Computed values

D022 VAl3, under biaxial strain of -0.5% in the (110) plane / HISS / strain energy per atom: 0.812 meV per atom / average in-plane stress (tensile positive): -1.849 GPa
monoclinic Ge4 S4 Se1 Sn2 Te1 in Cm, under biaxial strain of -0.5% in the (001) plane / PBEsol / strain energy per atom: 0.383 meV per atom / average in-plane stress (tensile positive): -0.559 GPa